Sn₂GeSi₇ (R3m) by GFN1-xTB (tight binding) (remark: without LO-TO splitting) -> highest Γ-point phonon frequency 503 cm⁻¹
GeSSe (I212121) by DFT (PBEsol) -> calculated energy gap 1.77 eV
V₂STe₂ (P6̄m2), +5.4% shear, axes [11̄00] and [112̄0] by PET-OMat-S (machine-learned potential) -> energy difference ΔE with respect to the unstrained lattice 2.423 meV/atom, shear stress component 0.738 GPa
Hf₅CN₄ (I4/mmm), uniaxial strain ε = -1.5% along [110] by DFT (PBE) -> length of lattice vector a 3.198 Å, c 22.92 Å, mass per unit volume 13.61 g cm⁻³, mean nearest-neighbour distance 2.242 Å, shortest bond length from N to its first coordination sphere 2.242 Å, d_max from N to its first coordination shell 2.319 Å